{"compound": "GaN", "system": "point defect Co_i, charge +2, spin 3/2, about C3v symmetry", "method": "PBEsol on HSE06 geometries", "net spin on all the Co atoms [electrons]": 2.20, "net spin on all the Ga atoms [electrons]": 0.09, "net spin on all the N atoms [electrons]": 0.71}